Simulation summary

[r²SCAN] ZrAu2Zn6 [C2/m]: C25 = 2.1 GPa
[r²SCAN] SrPd2GaSn [P4/nmm, No. 129]: C44 = 13.1 GPa